DFT results

When the reaction cyclo[C(CH2CH3)(O)CHCHCHCH]* → (EtCp)* + O* on Ru(0001) is calculated with r2SCAN+rVV10//rev-vdW-DF2 (remark: the same calculation in rev-vdW-DF2 missed its lab check), the activation barrier from the adsorbed reactant is 0.13 eV. We ran r2SCAN+rVV10//rev-vdW-DF2 on the dissociation of adsorbed AlH$_{2}$F into adsorbed AlHF and H on Mo(110) (remark: the same calculation in rev-vdW-DF2 missed its lab check) and found that its activation barrier from the adsorbed reactant is 0.01 eV and its energy of the transition state relative to the gas-phase reactant is -3.37 eV.